Simulation summary

According to transition-state theory on r²SCAN+rVV10, the reaction Ru(EtCp)* + H2 → RuH(EtCp)* + H* (with that H on an atom that held the fragment) on amorphous SiO2 with 4.1 OH per nm², carrying the product of O-H* + Ru(EtCp)(dmpd) → O-Ru(EtCp)* + Hdmpd (1.45 nm² supercell, gas pressure 10 Pa) (remark: not checked against measurements; one patch of a glass that a learned potential made; the precursor's own reaction is doubtful; the product can fall back, so it assumes a further step that takes 1 s; the product is barely a minimum; the reference surface isn't in its lowest form; the reference surface relaxed to a lower form; the slab has a lower form) has a log10 of the net rate per site in s⁻¹, ignoring competing reactions (150 °C) of -16.5, a log10 of the net rate per site in s⁻¹, ignoring competing reactions (250 °C) of -15.4, a log10 of the net rate per site in s⁻¹, ignoring competing reactions (350 °C) of -14.6 and a log10 of the net rate per site in s⁻¹, ignoring competing reactions (450 °C) of -14.1.
According to transition-state theory on rev-vdW-DF2//r²SCAN+rVV10, the reaction N-H* + Ru(EtCp)2 → N-Ru(EtCp)* + EtCpH (Ru(EtCp)2 = bis(ethylcyclopentadienyl)ruthenium) at a full inhibitor layer of benzoic acid (bound by PhCOOH + NH2* → C7H5O2* + NH3; 4.3 per nm²) on amorphous Si3N4 surface with 4.3 NH2 nm⁻² and 4.3 NH nm⁻² (1.16 nm² supercell, gas pressure 10 Pa) (remark: not checked against measurements; from a constrained structure, not a true saddle; its edge-sharing tetrahedra may be unusually reactive; one patch of a glass that a learned potential made; the final products' energy is unknown; the slab has a lower form; with estimated vibrations) has a log10 of the net rate per site in s⁻¹, ignoring competing reactions (150 °C) of -112.7, a log10 of the net rate per site in s⁻¹, ignoring competing reactions (250 °C) of -91.5 and a log10 of the net rate per site in s⁻¹, ignoring competing reactions (350 °C) of -77.0.
At the transition-state theory on r²SCAN+rVV10 level, the reaction RuCp2 → C10H9Ru* + H* (by C-H scission; RuCp2 = bis(cyclopentadienyl)ruthenium) at a full inhibitor layer of bis(dimethylamino)dimethylsilane (bound by SiMe2(NMe2)2 → SiC6H17N2* + ½ H2; 1.9 per nm²), less one molecule per cell, on clean ruthenium (0001) surface (1.57 nm² supercell, gas pressure 10 Pa) (remark: not checked against measurements; assumes that the H is carried off; from a constrained structure, not a true saddle; the top may be a constrained point on the way into the layer; with estimated vibrations) shows a log10 of the net rate per site in s⁻¹, ignoring competing reactions (150 °C) of 4.2, a log10 of the net rate per site in s⁻¹, ignoring competing reactions (250 °C) of 4.2 and a log10 of the net rate per site in s⁻¹, ignoring competing reactions (350 °C) of 4.1.